Simulation summary

r²SCAN+rVV10 run on melt-quenched amorphous Si:H (10 at.% H, ρ = 2.199 g/cm³) (remark: a learned potential made the glass) finished: Young modulus = 99.999 GPa, mean coordination number ⟨r⟩ = 3.991, mean bond length = 2.357 Å, formation energy = 0.258 eV atom⁻¹, hydrostatic pressure P = 0.154 GPa
r²SCAN+rVV10 run on melt-quenched amorphous SiC2.846 (ρ = 2.284 g/cm³) (remark: a learned potential made the glass) finished: Young modulus = 191.528 GPa, mean coordination number ⟨r⟩ = 3.390, mean bond length = 1.720 Å, formation energy = 0.537 eV atom⁻¹, hydrostatic pressure P = -2.061 GPa
r²SCAN+rVV10 run on melt-quenched amorphous SiB0.562 (ρ = 2.259 g/cm³) (remark: a learned potential made the glass) finished: Young modulus = 128.745 GPa, mean coordination number ⟨r⟩ = 4.553, mean bond length = 2.132 Å, formation energy = 0.316 eV atom⁻¹, hydrostatic pressure P = -3.169 GPa
r²SCAN+rVV10 run on amorphous Si62C20H13O5 at 2.374 g/cm³ (remark: a learned potential made the glass) finished: Young modulus = 130.770 GPa, mean bond length = 2.115 Å, formation energy = -0.002 eV atom⁻¹, hydrostatic pressure P = -0.375 GPa
r²SCAN+rVV10 run on melt-quenched amorphous SiC1.381 (ρ = 2.315 g/cm³) (remark: a learned potential made the glass) finished: Young modulus = 191.179 GPa, mean bond length = 1.859 Å, formation energy = 0.435 eV atom⁻¹, hydrostatic pressure P = -6.272 GPa
r²SCAN+rVV10 run on melt-quenched amorphous SiB0.822N0.4 (ρ = 2.664 g/cm³) (remark: a learned potential made the glass) finished: Young modulus = 204.301 GPa, mean coordination number ⟨r⟩ = 4.327, mean bond length = 1.942 Å, formation energy = -0.082 eV atom⁻¹, hydrostatic pressure P = 2.473 GPa
r²SCAN+rVV10 run on melt-quenched amorphous Si0.176C0.824:H (26 at.% H, ρ = 2.072 g/cm³) (remark: a learned potential made the glass) finished: Young modulus = 147.344 GPa, mean coordination number ⟨r⟩ = 3.399, mean bond length = 1.644 Å, formation energy = 0.284 eV atom⁻¹, hydrostatic pressure P = 2.447 GPa
r²SCAN+rVV10 run on melt-quenched amorphous B0.389C0.311N0.3:H (10 at.% H, ρ = 2.895 g/cm³) (remark: a learned potential made the glass) finished: Young modulus = 446.958 GPa, mean coordination number ⟨r⟩ = 3.675, mean bond length = 1.540 Å, formation energy = -0.211 eV atom⁻¹, hydrostatic pressure P = 16.674 GPa